Simulation summary

Formula & Space group & System & Functional & Result \\
\hline
orthorhombic HfIrSi2 & No. 51 & - & PBE & theoretical E_gap 0.00 eV \\
Ga4In3Sb7 & R3m & - & r2SCAN & heat of formation -0.21 eV/atom \\
trigonal Sn4Si4C5Ge3 & No. 156 & - & optB88-vdW & density of states within about 0.4 eV of the Fermi energy 0.188 states/eV per atom \\
tetragonal ScBN2 & No. 123 & pressurized to 6 GPa & PBE & density of states within about 0.2 eV of the Fermi energy 0.163 states/eV per atom; mean Fermi velocity ⟨vF⟩ 4.694 10⁵ m/s; G_VRH 132.5 GPa; polycrystalline Young's modulus (Hill) 332.4 GPa; stiffness matrix element C11 468.6 GPa; stiffness matrix element C12 64.30 GPa \\